First-principles data

| crystal | case | functional | remark | C_Q(¹⁷O) [MHz] |
|---|---|---|---|---|
| amorphous form of InGaZnO4 | O atom (bonded to 1 Ga and 2 Zn; 3.97 Å from the defect) at an O vacancy (charge +2; the missing O was bonded to 1 Ga and 3 Zn; nearest metals Zn at 2.1 Å, Zn at 2.1 Å, Ga at 2.1 Å, Zn at 2.3 Å and Ga at 3.1 Å) | HSE06 on r2SCAN geometries | such values missed their lab check; a learned potential made the glass | 4.03 |